Q: What does r²SCAN+U give for Ca6AlCr3Si6O24 (C2/c)?
A: The average volume of calcium atoms by Bader partitioning is 10.9 Å^3, the average volume of aluminum atoms by Bader partitioning is 3.3 Å^3, the average volume of chromium atoms by Bader partitioning is 7.7 Å^3, the average volume of silicon atoms by Bader partitioning is 2.9 Å^3 and the average volume of oxygen atoms by Bader partitioning is 13.3 Å^3.

Q: What does r2SCAN meta-GGA give for RhSbS (Pbca)?
A: The average volume of rhodium atoms by Bader partitioning is 16.9 Å^3, the average volume of antimony atoms by Bader partitioning is 20.7 Å^3 and the average volume of sulfur atoms by Bader partitioning is 19.2 Å^3.

Q: What does r2SCAN meta-GGA give for Zr3Al3C (Fd-3m)?
A: The average volume of zirconium atoms by Bader partitioning is 15.3 Å^3, the average volume of aluminum atoms by Bader partitioning is 19.5 Å^3 and the average volume of carbon atoms by Bader partitioning is 14.4 Å^3.

Task: estimate the r²SCAN+rVV10 result for C18H16Cl2N2O10 (P-1).
Answer: average volume of carbon atoms by Bader partitioning 8.6 Å^3, average volume of hydrogen atoms by Bader partitioning 5.6 Å^3, average volume of oxygen atoms by Bader partitioning 15.8 Å^3, average volume of nitrogen atoms by Bader partitioning 6.5 Å^3 and average volume of chlorine atoms by Bader partitioning 27.1 Å^3

Task: estimate the r2SCAN meta-GGA result for laurionite (lead hydroxychloride).
Answer: average volume of lead atoms by Bader partitioning 23.1 Å^3, average volume of oxygen atoms by Bader partitioning 14.7 Å^3, average volume of hydrogen atoms by Bader partitioning 2.4 Å^3 and average volume of chlorine atoms by Bader partitioning 30.2 Å^3

Task: estimate the r2SCAN meta-GGA result for CePd2P2 (I4/mmm).
Answer: average volume of cerium atoms by Bader partitioning 19.2 Å^3, average volume of palladium atoms by Bader partitioning 16.6 Å^3 and average volume of phosphorus atoms by Bader partitioning 16.7 Å^3

Task: estimate the r²SCAN+rVV10 result for C9H12Cl2CuN4 (P-1).
Answer: average volume of copper atoms by Bader partitioning 13.1 Å^3, average volume of carbon atoms by Bader partitioning 9.6 Å^3, average volume of nitrogen atoms by Bader partitioning 11.3 Å^3, average volume of hydrogen atoms by Bader partitioning 6.0 Å^3 and average volume of chlorine atoms by Bader partitioning 31.9 Å^3

Q: What does r2SCAN meta-GGA give for Sc5Ru3 (P4/mmm)?
A: The average volume of scandium atoms by Bader partitioning is 12.8 Å^3 and the average volume of ruthenium atoms by Bader partitioning is 29.2 Å^3.

Q: What does r²SCAN+rVV10 give for Tl5PaTe5 (C2/m)?
A: The average volume of thallium atoms by Bader partitioning is 36.0 Å^3, the average volume of protactinium atoms by Bader partitioning is 23.2 Å^3 and the average volume of tellurium atoms by Bader partitioning is 42.0 Å^3.

Task: estimate the r2SCAN meta-GGA result for Sc3Mg13 (Amm2).
Answer: average volume of scandium atoms by Bader partitioning 18.6 Å^3 and average volume of magnesium atoms by Bader partitioning 22.0 Å^3

Q: What does r²SCAN+rVV10 give for C8H8O4Zn (P-1)?
A: The average volume of zinc atoms by Bader partitioning is 11.2 Å^3, the average volume of hydrogen atoms by Bader partitioning is 6.7 Å^3, the average volume of carbon atoms by Bader partitioning is 7.8 Å^3 and the average volume of oxygen atoms by Bader partitioning is 16.0 Å^3.

Task: estimate the r²SCAN+rVV10 result for C3H10NO5P (P21/c).
Answer: average volume of carbon atoms by Bader partitioning 7.4 Å^3, average volume of hydrogen atoms by Bader partitioning 4.0 Å^3, average volume of phosphorus atoms by Bader partitioning 4.5 Å^3, average volume of oxygen atoms by Bader partitioning 18.0 Å^3 and average volume of nitrogen atoms by Bader partitioning 12.8 Å^3

Task: estimate the r2SCAN meta-GGA result for Cs2RbPbF6 (R-3m).
Answer: average volume of cesium atoms by Bader partitioning 39.2 Å^3, average volume of rubidium atoms by Bader partitioning 25.0 Å^3, average volume of lead atoms by Bader partitioning 16.8 Å^3 and average volume of fluorine atoms by Bader partitioning 18.8 Å^3

Q: What does r²SCAN+rVV10 give for Na2BaSnS4 (I-42m)?
A: The average volume of sodium atoms by Bader partitioning is 10.1 Å^3, the average volume of barium atoms by Bader partitioning is 28.2 Å^3, the average volume of tin atoms by Bader partitioning is 17.5 Å^3 and the average volume of sulfur atoms by Bader partitioning is 35.8 Å^3.

Q: What does r²SCAN+U give for Ag2Cu3Cl8 (C2/m)?
A: The average volume of silver atoms by Bader partitioning is 21.5 Å^3, the average volume of copper atoms by Bader partitioning is 11.3 Å^3 and the average volume of chlorine atoms by Bader partitioning is 26.8 Å^3.

Task: estimate the r2SCAN meta-GGA result for NdTaO4 (P2/c).
Answer: average volume of neodymium atoms by Bader partitioning 15.7 Å^3, average volume of tantalum atoms by Bader partitioning 9.6 Å^3 and average volume of oxygen atoms by Bader partitioning 13.6 Å^3